Simulation summary

Formula; Space group; Case; Method; Remark; Result
cubic Sc2O3; Ia-3; Mg on Sc's site, charge -1, on the Sc site with 6 O at 2.12 Å, atom: Sc with 6 O at 2.08 to 2.17 Å, 3.2 Å from the defect; r2SCAN meta-GGA; -; "Sc Bader charge q (ground state) 2.06 e; shift in the QTAIM atomic charge of Sc from its value in the defect-free crystal -0.01 e"
gas-phase dissociation WCp(CO)(NO) → WCp(CO) + NO; -; -; ωB97M-V//ωB97X-D3(BJ); "not checked against measurements; far from the other functionals; a ground state's spin is unsure"; D_0 3.59 eV
gaseous HfF2(NMe2)⁺; -; singlet, cation of: (dimethylamido)difluorohafnium; ωB97X-D3(BJ); -; "Hf–F interatomic distance (central atom to ligand) 1.877 Å; distance between Hf and N 1.938 Å; F–Hf–F valence angle 120 degrees; θ_min(F–Hf–N) 109 degrees; largest fluorine–hafnium–nitrogen bond angle 110 degrees"
gas-phase dissociation WO2H(OiPr)⁻ → W(O)H(OiPr)⁻ + O; -; -; ωB97M-V//ωB97X-D3(BJ); not checked against measurements; fragmentation energy at 0 K 7.46 eV